Calculated properties

Compound  Symmetry  System  Theory  Remark  Result
Cd4Hg3Te6I2  P3m1, #156  (11-21) slab  r2SCAN  perhaps lowered by a distortion  surface energy σ 0.19 J m-2
WCr2Se5  P-3, #147  -  r²SCAN+rVV10  the magnetic order is undecided  net magnetic moment μ 0.75 μB per atom
SnAuMnNbSi  P21/m, #11  -  r2SCAN  -  net magnetic moment μ 0.00 μB per atom
Nb3Rh2As2  P-3  -  r²SCAN+rVV10  -  mean atomic volume 16.2 Å^3/atom
AlReTi2  Cmcm, #63  -  r2SCAN  -  shear modulus 100 GPa; Young's modulus E 254 GPa
Fe5BiBa4O13  P63mc, #186  (11-20) slab  r2SCAN  -  surface energy σ 0.82 J m-2
Cs3SiTe3  C2/m, #12  -  diffusion Monte Carlo on cohesion (with LDA's fixed nodes)  -  DMC atomization energy per atom 3.09 eV per atom
Ca4P2Se  Cc, #9  -  r2SCAN  -  mean atomic volume 24.1 Å^3/atom
PaSc3Ir3PtSb3Te  R3m  (21-31) surface  r2SCAN  -  surface energy σ 1.30 J m-2
SnSe2  Pa-3  (511) surface  r²SCAN+rVV10  perhaps lowered by a distortion  surface energy σ 0.28 J m-2
Ir4Fe3TaSb4  P-43m, #215  -  r2SCAN  -  net magnetic moment μ 0.00 μB per atom
ZnMn3La2Ge4  P-4m2, #115  -  r2SCAN  -  maximum local magnetic moment 3.72 μB; magnetisation μ0M 0.00 T; magnitude of the spin polarisation P at the Fermi energy 0.00 %; ferromagnetic stabilization energy relative to the lowest competing magnetic order -71 meV per magnetic atom